Calculated properties

ωB97X-D3(BJ) gives gaseous WOCl4(py)⁺ (doublet, cation of: tetrachlorooxo(pyridine)tungsten) a zero point energy (ZPE) of 2.766 eV.
ωB97X-D3(BJ) gives gaseous YCl2(NHtBu) (name: (tert-butylamido)dichloroyttrium) a zero point energy (ZPE) of 3.810 eV.